First-principles data

Cd₃MgSe₂Te₂ (P3m1) was studied in DFT (PBEsol), where its theoretical E_gap equals 0.48 eV.
fcc argon was studied in r2SCAN+D3(BJ) (remark: doubtful: two programs disagree under rVV10), where its mean atomic volume equals 37.1 A^3/atom.
Lu2Cu2SrPbTe6 (Amm2) was studied in DFT (PBEsol) (remark: doubtful), where its static ε_r equals 34.4.
Ru₅Ag₄ (I4/mmm) was studied in MACE-MPA-0 (machine-learned potential), where its min. optical phonon freq. at Γ (imag. as negative) equals 39.54 cm⁻¹.
Within PBEsol+D3, In (I4/mmm) (+1% uniaxial strain along [001]) is found to have a DOS near E_F (about ±0.2 eV) of 0.393 states/eV per atom and a Fermi velocity averaged over the Fermi surface of 16.39 10⁵ m/s.
BSiSbN₄ (R3) was studied in hybrid DFT (HSE06), where its theoretical E_g (direct) equals 4.284 eV and its harmonic mean of the directional hole effective masses equals 1.498 m_0.
Within MACE-MPA-0 (machine-learned potential), θ-Al2O3 (C2/m) (+1.2% uniaxial strain along [100]) is found to have an E_strained − E_unstrained of 0.823 meV atom⁻¹ and a tension-positive uniaxial stress of 2.287 GPa.
Within DFT (r2SCAN), C15 W₂Hf (Fd3̄m) is found to have a bulk modulus B of 235 GPa.
TiSrH₄ (R3̄m) was studied in PET-MAD-S 1.6 (machine-learned potential), where its heat of formation equals -0.35 eV per atom.
FeWB₂ (Pnma) was studied in DFT (PBEsol), where its DOS near E_F (about ±0.4 eV) equals 0.460 states/eV per atom.
Zn₃Mg₂STe₄ (R3m) was studied in DFT (r2SCAN), where its harmonic mean of the directional hole effective masses equals 0.327 m_0.
Within hybrid DFT (HSE06), CuPd₂La₂ (C2/m) (on the lattice of La2Au2Cu) is found to have a theoretical E_gap of 0.00 eV.
Within TPSS, V₂TaC₂ (Cmc2₁) is found to have a DOS near E_F (about ±0.2 eV) of 0.444 states/eV per atom.
Within MACE-MPA-0 (machine-learned potential), CuMg₄S₅ (Immm) is found to have a heat of formation of -1.11 eV per atom.
Within DFT (PBEsol), Co₂PdCuO₄ (P2/m) (remark: doubtful: two programs disagree under PBEsol) is found to have an extinction coefficient k at 193 nm of 1.894.
Within EAM (force field), Ti2Ag (I4/mmm) (-0.75% uniaxial strain along [001]) is found to have an E_strained − E_unstrained of 0.154 meV atom⁻¹ and a tension-positive uniaxial stress of -0.359 GPa.